Calculated properties

Calculations on monoclinic AgIrTe4 (P2/m, no. 10) with r2SCAN+rVV10 yield a colour parameter L* of 76, a CIE a* of 1, a b* value of 3 and a CIELAB chroma C* of 3.
With DFT-r2SCAN, we obtain for tetragonal HfNiPtCu (I-4m2, no. 119) a colour parameter L* of 78, a CIE a* of -1, a b* value of 0.00 and a CIELAB chroma C* of 1.
With DFT-r2SCAN, we obtain for monoclinic TaPt8Ga2 (C2/m, no. 12) a colour parameter L* of 79, a CIE a* of 0.00, a b* value of -1 and a CIELAB chroma C* of 1.
With DFT-r2SCAN, we obtain for orthorhombic YMgAl4 (Immm, no. 71) a colour parameter L* of 84, a CIE a* of 1, a b* value of 0.00 and a CIELAB chroma C* of 1.
With DFT-r2SCAN, we obtain for BaRu4Ge4 (I4/m) a colour parameter L* of 75, a CIE a* of 3, a b* value of 1 and a CIELAB chroma C* of 3.
With DFT-r2SCAN, we obtain for tetragonal MgAg2Al (P4/mmm, no. 123) a colour parameter L* of 86, a CIE a* of 1, a b* value of -6 and a CIELAB chroma C* of 6.
Calculations on orthorhombic HfZrGa (Fmmm, no. 69) with DFT-r2SCAN yield a colour parameter L* of 73, a CIE a* of 3, a b* value of -3 and a CIELAB chroma C* of 5.
Calculations on Sr2AgHg (Amm2) with DFT-r2SCAN yield a colour parameter L* of 84, a CIE a* of 3, a b* value of 14 and a CIELAB chroma C* of 14.
Calculations on YGa5 (Cmmm) with DFT-r2SCAN yield a colour parameter L* of 91, a CIE a* of 0.00, a b* value of 2 and a CIELAB chroma C* of 2.
Calculations on orthorhombic W3Pt11 (Amm2, no. 38) with DFT-r2SCAN yield a colour parameter L* of 83, a CIE a* of -1, a b* value of 1 and a CIELAB chroma C* of 1.
Calculations on monoclinic Mg4Pt2In3 (C2/m, no. 12) with DFT-r2SCAN yield a colour parameter L* of 84, a CIE a* of 1, a b* value of 3 and a CIELAB chroma C* of 3.
Calculations on cubic Nb6RhGa (Pm-3, no. 200) with DFT-r2SCAN yield a colour parameter L* of 85, a CIE a* of 2, a b* value of 2 and a CIELAB chroma C* of 2.
With DFT-r2SCAN, we obtain for orthorhombic LiEuGe2 (Pnma, no. 62) a colour parameter L* of 68, a CIE a* of -2, a b* value of -2 and a CIELAB chroma C* of 3.
With DFT-r2SCAN, we obtain for monoclinic Ag2Zn5Ga5 (C2/m, no. 12) a colour parameter L* of 92, a CIE a* of 0.00, a b* value of 0.00 and a CIELAB chroma C* of 0.00.
With DFT-r2SCAN, we obtain for hexagonal Pd3AgAu3 (P6_3/m, no. 176) a colour parameter L* of 81, a CIE a* of 0.00, a b* value of 4 and a CIELAB chroma C* of 4.
Calculations on rhombohedral Ta2Mo3 (R-3m, no. 166) with DFT-r2SCAN yield a colour parameter L* of 80, a CIE a* of 1, a b* value of 0.00 and a CIELAB chroma C* of 1.